DFT results

At the DFT-PBEsol level, La2Fe2MnRhSi4 [No. 21] shows a density of electronic states g(E) within roughly 0.4 eV on either side of the Fermi level of 0.736 states/eV per atom, a spin polarization near the Fermi level of -10.97 %, a highest Γ-point phonon frequency of the simulation cell of 425.9 1/cm, a largest local spin magnetic moment μ_spin of 0.751 μB and a LaFeRhSi2–LaFeMnSi2 mixing energy (I-4m2 endmembers as reference) of 1.534 meV atom⁻¹.

At the MACE-MPA-0 (machine-learned potential) level, ordered Ta0.125Nb0.875 [No. 123] (same cell size and shape as TaW7) (remark: without LO-TO splitting) shows a top zone-centre optical mode of 260 1/cm.

At the DFT-HSE06 level, CuCdGaS3 [No. 8] (biaxially strained by -3% in the (001) plane) shows a calculated smallest valence-to-conduction band gap at the same k-point of 1.483 eV, an E_strain of 11.76 meV atom⁻¹ and a mean biaxial stress (tension positive) of -3.036 GPa.

At the PBEsol+U level, Sc2ZnSnO6 [R3] (+2% uniaxial strain along [0001]) shows a calculated electronic band gap of 3.3 eV.